Calculated properties

Within MACE-MPA-0 (machine-learned potential), LiNb2O5 in Pmmn is found to have a formation energy of -2.56 eV per atom.

Within SCAN, MgCd3O4 in Amm2 is found to have a formation energy of -1.58 eV per atom.